Simulation summary

Q: What does RPBE//rev-vdW-DF2 give for PCH₃ on Cu(111) (remark: the same calculation in rev-vdW-DF2 missed its lab check)?
A: The formation energy referenced to gas-phase CH₄, PH₃ and H₂ is 0.36 eV.

Task: estimate the r2SCAN+rVV10//rev-vdW-DF2 result for SiH₂ on Ru(0001) (remark: the same calculation in rev-vdW-DF2 missed its lab check).
Answer: formation energy w.r.t. SiH₄(g) + H₂(g) -2.38 eV

Q: What does DFT-HSE06 give for interstitial O in amorphous In-Ga-Zn oxide (In:Ga:Zn = 2:1:2) (at a site where it rests at charge 0 as a peroxide ion, with O bonded to Ga at 2.12 Å, In at 2.23 Å, and O bonded to Ga at 1.94 Å, Zn at 1.97 Å, Fermi level at the conduction band minimum, against ½O2) (remark: a learned potential made the glass; not checked against measurements, and a related check on crystals missed; a single hole may be bound too weakly; one site in one model)?
A: The formation energy of the defect in the -1 charge state is 0.80 eV.

Q: What does rev-vdW-DF2 give for BO adsorbed on Al/Co-terminated CoAl(110) (remark: this method missed its lab check)?
A: The formation energy referenced to gas-phase BH₃, H₂O and H₂ is -2.43 eV.

Task: estimate the DFT-HSE06 result for N on O's site in amorphous In-Ga oxide (In:Ga = 1:2) (at an O site originally bonded to Ga at 1.86 Å, Ga at 1.87 Å, Ga at 2.06 Å, Fermi level at the conduction band minimum, against ½N2 and ½O2) (remark: a learned potential made the glass; not checked against measurements, and a related check on crystals missed; a single hole may be bound too weakly; one site in one model).
Answer: formation energy of the defect in the 0 charge state 4.67 eV

Task: estimate the rev-vdW-DF2 result for CH₂CCCHCHCHCO on Rh(211) (remark: this method missed its lab check).
Answer: formation energy referenced to gas-phase CH₄, H₂O and H₂ 6.43 eV

Task: estimate the rev-vdW-DF2 result for PF₂ adsorbed on IrAl(110) exposing both Al and Ir atoms (remark: this method missed its lab check).
Answer: formation energy referenced to gas-phase HF, PH₃ and H₂ -2.87 eV

Q: What does RPBE//rev-vdW-DF2 give for CH₃CH₂C(O)CHCHCHCH on Mo(110) (remark: the same calculation in rev-vdW-DF2 missed its lab check)?
A: The formation energy referenced to gas-phase CH₄, H₂O and H₂ is 6.79 eV.